DFT results

| Crystal | Symmetry | Theory | Result |
|---|---|---|---|
| Cs3 Er2 Se6 Sm1 | C2/m, #12 | r²SCAN+rVV10 | nearest-neighbour bond length d(Er–Se) 2.86 angstrom; nearest-neighbour bond length d(Sm–Se) 2.93 angstrom; nearest-neighbour bond length d(Cs–Se) 3.53 angstrom |
| Mn2 Ru1 Ti3 | P4/mmm, #123 | DFT-r2SCAN | nearest-neighbour bond length d(Ti–Mn) 2.62 angstrom; nearest-neighbour bond length d(Ti–Ru) 2.64 angstrom |
| In4 Ir1 La1 | Cmcm, #63 | DFT-r2SCAN | nearest-neighbour bond length d(Ir–In) 2.66 angstrom; nearest-neighbour spacing d(In–In) 2.96 angstrom; nearest-neighbour bond length d(La–In) 3.32 angstrom |
| Zr2AsP | P63/mmc | DFT-r2SCAN | nearest-neighbour bond length d(Zr–P) 2.60 angstrom; nearest-neighbour bond length d(Zr–As) 2.79 angstrom |
| Hf3Si | Pm-3m | DFT-r2SCAN | nearest-neighbour spacing d(Hf–Hf) 3.01 angstrom; nearest-neighbour bond length d(Hf–Si) 3.01 angstrom |
| Mn1 Pd5 Sb1 | P4/mmm, #123 | DFT-r2SCAN | nearest-neighbour bond length d(Pd–Sb) 2.65 angstrom; nearest-neighbour bond length d(Mn–Pd) 2.77 angstrom; nearest-neighbour spacing d(Pd–Pd) 2.77 angstrom |
| Ga1 I5 Y4 | C2/m, #12 | r²SCAN+rVV10 | nearest-neighbour bond length d(Y–Ga) 2.74 angstrom; nearest-neighbour bond length d(Y–I) 3.09 angstrom |
| C15H10MnO7 | C2/c | r²SCAN+rVV10 | nearest-neighbour bond length d(H–O) 0.97 angstrom; nearest-neighbour bond length d(H–C) 1.08 angstrom; nearest-neighbour bond length d(C–O) 1.22 angstrom; nearest-neighbour spacing d(C–C) 1.38 angstrom; nearest-neighbour bond length d(Mn–O) 2.13 angstrom |
| As1 Ru5 V2 | Pbam, #55 | DFT-r2SCAN | nearest-neighbour bond length d(Ru–As) 2.47 angstrom; nearest-neighbour bond length d(V–Ru) 2.51 angstrom |
| Ca5 Ir2 Zn5 | C2/m, #12 | DFT-r2SCAN | nearest-neighbour bond length d(Ir–Zn) 2.46 angstrom; nearest-neighbour spacing d(Zn–Zn) 2.74 angstrom; nearest-neighbour bond length d(Ca–Ir) 2.98 angstrom; nearest-neighbour bond length d(Ca–Zn) 2.98 angstrom |
| Al2 Pt2 Sr3 | Pbcm, #57 | DFT-r2SCAN | nearest-neighbour bond length d(Pt–Al) 2.57 angstrom; nearest-neighbour bond length d(Sr–Pt) 3.10 angstrom; nearest-neighbour bond length d(Sr–Al) 3.12 angstrom |
| Al2 Ga3 Hf1 | Cmmm, #65 | DFT-r2SCAN | nearest-neighbour bond length d(Ga–Al) 2.78 angstrom; nearest-neighbour bond length d(Hf–Ga) 2.78 angstrom |
| RbTlMn2Br8 | P-3 | r²SCAN+U+rVV10 | nearest-neighbour bond length d(Mn–Br) 2.43 angstrom; nearest-neighbour bond length d(Tl–Br) 2.77 angstrom; nearest-neighbour bond length d(Rb–Br) 3.85 angstrom |
| C6H8O6 | P21, #4 | r²SCAN+rVV10 | nearest-neighbour bond length d(H–O) 0.97 angstrom; nearest-neighbour bond length d(C–H) 1.09 angstrom; nearest-neighbour bond length d(C–O) 1.21 angstrom |
| At1 Br4 Cs5 | Immm, #71 | r²SCAN+rVV10 | nearest-neighbour bond length d(Cs–Br) 3.59 angstrom; nearest-neighbour bond length d(Cs–At) 3.69 angstrom |
| Be1 Rb4 Sb2 | R-3m, #166 | r²SCAN+rVV10 | nearest-neighbour bond length d(Be–Sb) 2.27 angstrom; nearest-neighbour bond length d(Rb–Sb) 3.66 angstrom; nearest-neighbour bond length d(Rb–Be) 3.68 angstrom |
| Cr1 Fe11 Y1 | Imm2, #44 | DFT-r2SCAN | nearest-neighbour bond length d(Cr–Fe) 2.36 angstrom; nearest-neighbour spacing d(Fe–Fe) 2.39 angstrom; nearest-neighbour bond length d(Y–Fe) 2.99 angstrom |
| Ag3 Al1 Ca2 Ga4 | P-4m2, #115 | DFT-r2SCAN | nearest-neighbour bond length d(Ag–Ga) 2.54 angstrom; nearest-neighbour bond length d(Ga–Al) 2.63 angstrom; nearest-neighbour bond length d(Ca–Ga) 3.23 angstrom |
| Ge4 Ru2 Sm3 | C2/m, #12 | DFT-r2SCAN | nearest-neighbour bond length d(Ru–Ge) 2.43 angstrom; nearest-neighbour bond length d(Sm–Ge) 3.00 angstrom |
| Cl6 Cs1 In1 Th1 | P-31c, #163 | r²SCAN+rVV10 | nearest-neighbour bond length d(Th–Cl) 2.69 angstrom; nearest-neighbour bond length d(In–Cl) 3.16 angstrom; nearest-neighbour bond length d(Cs–Cl) 3.42 angstrom |
| TiTaB | Cmcm | DFT-r2SCAN | nearest-neighbour spacing d(B–B) 1.81 angstrom; nearest-neighbour bond length d(Ti–B) 2.38 angstrom; nearest-neighbour bond length d(Ta–B) 2.56 angstrom |
| As1 Br1 Cl2 Sr3 | P4/mmm, #123 | r²SCAN+rVV10 | nearest-neighbour bond length d(Sr–As) 3.02 angstrom; nearest-neighbour bond length d(Sr–Cl) 3.02 angstrom; nearest-neighbour bond length d(Sr–Br) 3.07 angstrom |
| C30H38N6O4 | P-1 | r²SCAN+rVV10 | nearest-neighbour bond length d(H–O) 1.03 angstrom; nearest-neighbour bond length d(C–H) 1.08 angstrom; nearest-neighbour bond length d(C–O) 1.22 angstrom; nearest-neighbour bond length d(C–N) 1.33 angstrom |
| Rb2Cd3Sn2S8 | P-1 | r²SCAN+rVV10 | nearest-neighbour bond length d(Sn–S) 2.39 angstrom; nearest-neighbour bond length d(Cd–S) 2.44 angstrom; nearest-neighbour bond length d(Rb–S) 3.46 angstrom |